Computed values

According to r²SCAN, Bi2CuO4 (space group I4cm) (calculated at 300 K) has a κ_L of 5.6 W m-1 K-1, a κ_L (isotopically pure) of 5.7 W m-1 K-1, a κ_lat (grain size 100 nm) of 3.9 W m-1 K-1, a lattice heat diffusivity of 2.6 mm²/s, a ρc_v of 2.19 MJ/(m³ K) and a heat-capacity-weighted anharmonic linewidth-to-frequency ratio in percent of 2.4.
At the r2SCAN + spin-orbit coupling level, La2SnS5 (space group Pbam) (remark: The undoped crystal's own electrons and holes change the coefficient by 10 μV/K or more up to 10¹⁸ per cm³ at 300 K, up to 10¹⁹ at 600 K and up to 10²⁰ at 900 K, and the second set's often at heavier doping and lower temperature too. Those values, of which some even have their sign reversed, hang on the gap, and on giving electrons and holes the same relaxation time. r2SCAN usually makes a gap too narrow. HSE06 gives these bands a gap of 0.60 eV) shows an intrinsic S at T = 300 K (DOS scattering model) of -356 μV/K, an intrinsic S at T = 600 K (DOS scattering model) of -192 μV/K and an intrinsic S at T = 900 K (DOS scattering model) of -137 μV/K.